Compound & Space group & System & Theory & Result \\
\hline
Ir8 Ni1 & I4/mmm, #139 & +2% (110) biaxial strain & LDA & density of states within about 0.2 eV of the Fermi level 1.084 states/eV per atom; energy relative to the unstrained cell 20.15 meV/atom; mean in-plane stress, positive in tension 11.51 GPa \\
Co5 Rh4 & I4/mmm, #139 & - & GGA-PBEsol & density of states within about 0.2 eV of the Fermi level 1.436 states/eV per atom; spin polarisation near the Fermi level -14.08 %; largest spin moment on one atom 1.570 μB \\